First-principles data

hexagonal ordered Ba0.5Sr0.5Mg2 (No. 186) by DFT-r2SCAN => flat-surface solar absorptance 29 %, plasmonic figure of merit −ε′/ε″ at 633 nm 1.45, reflectance at 633 nm 74 %, daylight transmittance at a film thickness of 10 nm 42 %, ΔR between polarizations at 633 nm 4 points
half-Heusler TiIrSn by DFT-r2SCAN => flat-surface solar absorptance 52 %, plasmonic figure of merit −ε′/ε″ at 633 nm 0.00, reflectance at 633 nm 56 %, daylight transmittance at a film thickness of 10 nm 15 %, ΔR between polarizations at 633 nm 0 points, principal plasma energy ratio ħω_p,mid/ħω_p,max 1
Ca2Pt2Cd (Immm) by DFT-r2SCAN => flat-surface solar absorptance 45 %, plasmonic figure of merit −ε′/ε″ at 532 nm 0.20, reflectance at 532 nm 47 %, daylight transmittance at a film thickness of 10 nm 35 %, ΔR between polarizations at 532 nm 31 points
CaMgZn4 (F-43m) by DFT-r2SCAN => flat-surface solar absorptance 24 %, plasmonic figure of merit −ε′/ε″ at 300 nm 1.32, reflectance at 300 nm 66 %, daylight transmittance at a film thickness of 10 nm 14 %, ΔR between polarizations at 300 nm 0 points
hexagonal Mg5CuHg3 (No. 193) by DFT-r2SCAN => flat-surface solar absorptance 17 %, plasmonic figure of merit −ε′/ε″ at 300 nm 2.20, reflectance at 300 nm 76 %, daylight transmittance at a film thickness of 10 nm 20 %, ΔR between polarizations at 300 nm 3 points, principal plasma energy ratio ħω_p,mid/ħω_p,max 1
tetragonal Mg4Rh2ZnSn (No. 123) by r2SCAN+rVV10 => flat-surface solar absorptance 35 %, plasmonic figure of merit −ε′/ε″ at 800 nm 0.57
tetragonal SrNiSi3 (No. 107) by DFT-r2SCAN => flat-surface solar absorptance 42 %, plasmonic figure of merit −ε′/ε″ at 300 nm 0.22, reflectance at 300 nm 48 %, daylight transmittance at a film thickness of 10 nm 26 %, ΔR between polarizations at 300 nm 10 points, principal plasma energy ratio ħω_p,mid/ħω_p,max 1
Th2NbN3 (Immm) by r2SCAN+rVV10 => flat-surface solar absorptance 54 %, plasmonic figure of merit −ε′/ε″ at 1064 nm 0.14, reflectance at 1064 nm 55 %, daylight transmittance at a film thickness of 10 nm 45 %, ΔR between polarizations at 1064 nm 21 points